First-principles data

| Crystal | Symmetry | Case | Functional | Remark | Calculated electronic band gap [eV] |
|---|---|---|---|---|---|
| GaTlF6 | R-3 | - | TPSSh | - | 4.15 |
| RbC2N2Br | C2/m | (001)-plane biaxial strain: -2.25% | WC | doubtful | 5.33 |